DFT results

Task: estimate the PBEsol result for monoclinic Ca5Au2 (space group #15).
Answer: formation energy from the elements -0.54 eV per atom

Q: What does r²SCAN-L give for orthorhombic Be8HfSc3 (space group #69)?
A: The density of states N(E) averaged over approximately E_F ± 0.4 eV is 0.625 states/eV per atom.

Q: What does r2SCAN give for tetragonal Ca2MgAsN (space group #123)?
A: The Hill shear modulus is 62.17 GPa, the Young's modulus (Voigt–Reuss–Hill average) is 145.6 GPa, the C11 is 159.1 GPa, the C12 is 18.00 GPa, the C13 is 35.91 GPa and the C33 is 167.1 GPa.

Task: estimate the HSE06 result for orthorhombic Mg3HfTi2Pt6 (space group #65).
Answer: computed band gap 0.00 eV

Task: estimate the PET-OMat-S (machine-learned potential) result for trigonal Ni2CuIn2 (space group #156) (remark: without LO-TO splitting).
Answer: top zone-centre optical mode 243 cm^-1

Q: What does PET-OMat-S (machine-learned potential) give for tetragonal FeNi9Zn2 (space group #123) (-3% biaxial strain in the (001) plane, other dimensions held)?
A: The E_strained − E_unstrained is 26.62 meV atom⁻¹ and the average in-plane stress (tensile positive) is -13.54 GPa.

Q: What does HSE06 give for tetragonal V2MoGe2 (space group #127) (+1% biaxial strain in the (110) plane)?
A: The cell volume per atom is 14.3 Å³ per atom.

Task: estimate the rVV10 result for monoclinic C2I4O2Pt2 (space group #15) (at 6 GPa).
Answer: computed min. direct gap 1.132 eV

Q: What does B1WC give for cubic Be4FeSi (space group #216)?
A: The cell volume per atom is 8.0 Å³ per atom.

Q: What does SevenNet-0 (machine-learned potential) give for tetragonal Mg2Sc2Li (space group #139) (+2% biaxial strain in the (100) plane)?
A: The E_strained − E_unstrained is 1.741 meV atom⁻¹ and the average in-plane stress (tensile positive) is 0.686 GPa.

Task: estimate the r²SCAN-L result for tetragonal Pt6AgAu (space group #123) (-1.5% biaxial strain in the (001) plane) (remark: doubtful).
Answer: E_strained − E_unstrained 4.802 meV atom⁻¹

Task: estimate the PBEsol result for orthorhombic Y2Co4SiGe (space group #38) (no spin).
Answer: cell volume per atom 15.2 Å³ per atom

Task: estimate the PBEsol0 result for rhombohedral Ga7As4Sb3 (space group #146).
Answer: cell volume per atom 24.4 Å³ per atom

Q: What does r2SCAN give for Sc2Se3 (space group Fddd) (+1% biaxial strain in the (001) plane)?
A: The E_strained − E_unstrained is 1.513 meV atom⁻¹ and the average in-plane stress (tensile positive) is 1.068 GPa.

Task: estimate the PBEsol result for HfFeNi6 (space group P4/mmm) (+2% uniaxial strain along [001], other dimensions held).
Answer: density of states N(E) averaged over approximately E_F ± 0.2 eV 0.585 states/eV per atom, electron spin polarization in an energy window around E_F -38.43 %, largest atomic spin magnetic moment 3.057 μB, E_strained − E_unstrained 3.667 meV atom⁻¹ and uniaxial normal stress (compression negative) 5.558 GPa

Task: estimate the PBEsol result for hexagonal La2LuScO6 (space group #187).
Answer: formation energy from the elements -3.30 eV per atom